First-principles data

compound  space group  case  method  remark  result
triclinic Al2Fe3Si3  P-1, no. 2  S(Si) (11-fold site), 1 of 12 replaced  PET-OMat-S (machine-learned potential)  -  substitution energy E_sub 1.3 eV
Ta5CdS12  P31m  middle pair  rev-vdW-DF2  -  density of states within about 0.4 eV of the Fermi energy 0.357 states/eV per atom
Sr2CaSnTe4  P2/m  Al substituting for Sn, 1 in 4  rev-vdW-DF2  doubtful: it includes the strain energy of another functional's geometry  substitution energy E_sub 0.9 eV
tetragonal InCuAg2Se4  I-42m, no. 121  (100) surface plane, 14.2-Å-thick slab  rMS-RPBEl  -  density of states within about 0.2 eV of the Fermi energy 0.472 states/eV per atom
trigonal Ge4Si5C3  P3m1, no. 156  Sb(Ge) (site 1 of 4), 1 of 12 replaced  DFT-LDA  -  density of states within about 0.4 eV of the Fermi energy 0.138 states/eV per atom
tetragonal InCd2AgSe4  I-42m, no. 121  Pb(In), 1 of 4 replaced  LMBJ  -  calculated largest gap near EF 0.827 eV; calculated HOMO-LUMO energy gap ΔEHL 0.000 eV
Rb2KTeH  P4/mmm  As substituting for Te, 1 in 8  DFT (PBEsol)  -  substitution energy E_sub 2.8 eV
monoclinic BiSnIn3  C2/m, no. 12  (001) surface plane, 10.6-Å-thick slab  HSE12s+SOC  doubtful: it includes the strain energy of another functional's geometry  surface formation energy 0.3 J m⁻²
CrPt7  P-1  -  HSE06 hybrid DFT  -  net magnetization 0.2 Bohr magnetons per atom
rhombohedral AlGa5InAs7  R3m, no. 160  F(i)⁰, 42 atoms per supercell  HSE06 hybrid DFT  -  calculated largest gap near EF 1.086 eV; calculated HOMO-LUMO energy gap ΔEHL 0.000 eV
tetragonal Sn4PtIr  P4/mmm, no. 123  (101) surface plane, 11.1-Å-thick slab  r2SCAN meta-GGA  -  work function 4.4 eV
LuFrS2  -  (11-20)-oriented film, slab thickness of about 8 Å, indexed in the ordered cell, Fr atoms nearest the surface replaced with Rb  SG4  -  EA 1.9 eV
L12 Rh3Ti  -  Pt(Ti), 1 of 8 replaced  HSE06 hybrid DFT  -  density of states within about 0.4 eV of the Fermi energy 0.544 states/eV per atom
cubic SnTa  P2_13, no. 198  -  r2SCAN meta-GGA  -  density of states within about 0.2 eV of the Fermi energy 0.334 states/eV per atom
cubic Zn2ZrMg  Fm-3m, no. 225  (110) surface plane, 11.5-Å-thick slab  AM05  -  density of states within about 0.2 eV of the Fermi energy 0.561 states/eV per atom
trigonal CuAg8  P-31m, no. 162  (0001) surface plane, 6.9-Å-thick slab  HSE06 hybrid DFT  doubtful  work function 4.4 eV
tetragonal Pb2AlZr5  I4/mcm, no. 140  (101) surface plane, 4.9-Å-thick slab  HSEsol  -  work function 3.8 eV
CuIrS2  R-3m  (11-20) surface, 10.7 Å film  HSE12s  -  EA 4.6 eV
tetragonal Al4CuIr5  P4/mmm, no. 123  -  HSE06 hybrid DFT  doubtful: it includes the strain energy of another functional's geometry  enthalpy of formation -0.9 eV atom⁻¹
tetragonal RhLaPF  P4/nmm, no. 129  -  rMS-RPBEl  -  density of states within about 0.2 eV of the Fermi energy 0.323 states/eV per atom
PtSn2S4Se2  -  v(Sn)⁰ (next to 3 S and 3 Se) in a sheet, 27 atoms per supercell  HSE12  doubtful  ionization potential 6.7 eV
VNbCSn  P-6m2  -  DFT (PBEsol)  without LO-TO splitting  highest optical phonon frequency at Γ 659 cm-1
cubic SnTe  -  Pt(Sn), 1 of 16 replaced  SCAN  doubtful: it includes the strain energy of another functional's geometry  substitution energy E_sub 1.0 eV
tetragonal PbCsCl2Br  P4/mbm, no. 127  (101) surface plane, 9.4-Å-thick slab  SCAN+rVV10  -  ionization potential 6.2 eV
L21 AlPd2Ti  -  (110) surface plane, 10.9-Å-thick slab  r²SCAN+SOC  -  work function 4.3 eV
tetragonal InIr2W  P4/mmm, no. 123  -  r2SCAN meta-GGA  -  V/N 16 Å³/atom
monoclinic FeCrSb4  P2/m, no. 10  (110) surface plane, 8.3-Å-thick slab  PET-OMat-S (machine-learned potential)  -  surface formation energy 0.6 J m⁻²
monoclinic Zn5Y2Si  P2_1/m, no. 11  Cu(Zn) (3-fold site), 1 of 20 replaced  SevenNet-l3i5 (machine-learned potential)  -  substitution energy E_sub 0.1 eV
orthorhombic NiPt2Ti3Ge3  Imm2, no. 44  -  EV93  -  calculated largest gap near EF 0.771 eV; calculated HOMO-LUMO energy gap ΔEHL 0.771 eV
Ga2Ir2ScMg  -  (11-20)-oriented film, about 9 Å thick, with aluminum in place of the outermost gallium  r2SCAN meta-GGA  doubtful  density of states within about 0.2 eV of the Fermi energy 0.364 states/eV per atom
tetragonal AgCoHf4  P4/mmm, no. 123  -  r2SCAN meta-GGA  doubtful; without LO-TO splitting  highest optical phonon frequency at Γ 172 cm-1
hexagonal CoIr  P-6m2, no. 187  (11-20) surface plane, 7.9-Å-thick slab  DFT (PBEsol)  -  work function 4.8 eV